DFT results

PBE predicts that the layered perovskite LiLaTiO4(100) surface (slab thickness = 5.6 Å) has a conduction band minimum below the vacuum level of 2.69 eV.
PBE predicts that a neutral Ag vacancy in LaAgHf2O6 in Pmn21 (40-atom cell) has a net magnetic moment of the simulation cell (spin only) of 1 Bohr magnetons and a maximum site-projected spin moment of 0.138 Bohr magnetons.
PBEsol predicts that a P-on-Si substitution (next to 4 Ge) in ordered Ge0.4Si0.6 in C2/m (substituted fraction x = 1/18) has a length of lattice vector a of 6.791 angstrom, a unit cell dimension b of 3.897 angstrom, a lattice parameter c of 16.00 angstrom, a mean dopant-site bond length (CN = 4) of 2.397 angstrom and a per-atom volume change ΔV/V0 of -0.215 %.
PBE gives the wolframite-type MgWO4(001) surface in P2/c (slab thickness = 7.5 Å) a mean nearest-neighbor separation of 1.859 angstrom, a film thickness t from the outermost nuclear positions of 6.863 angstrom and a shortest interatomic distance of 1.776 angstrom.
PBEsol gives the ordered ZnS0.6Se0.4(100) surface in C2 (slab thickness = 8.6 Å) a conduction band minimum below the vacuum level of 4.21 eV.
MACE-MPA-0+D3(BJ) (machine-learned potential) gives the Sc2TiSiO7(010) surface in Cm (slab thickness = 4.3 Å) a surface energy per unit area of 1.68 J/m2.
PBEsol gives YLuAsBi in R3m an average DOS within approximately ±0.4 eV of the Fermi level of 0.216 states/eV per atom.
PBEsol predicts that a neutral vacancy on the Ga sublattice (site 1 of 2) in CdGa2GeN4 in I-4 (32-atom cell, chemical potentials of the pure elements) has an E_f of 6.95 eV.
PBE+D3(BJ) predicts that a sheet of Sb2Se3 in Pnma (2 layers) has a harmonic average of the effective mass of holes over crystal directions of 0.801 m0.
LDA gives a Si-on-P substitution in wurtzite BP (substituted fraction x = 1/18) (remark: doubtful: it includes the strain energy of another functional's geometry) a substitution energy E_sub of 1.68 eV.
PBE gives RuRh2Al3 in P-3m1 a computed band-gap energy of 0.00 eV.
MACE-MPA-0 (machine-learned potential) gives Se3S in Im-3m a VRH shear modulus G of 11.53 GPa, a VRH-averaged elastic modulus E of 32.80 GPa and a Poisson's ratio (Hill) of 0.422.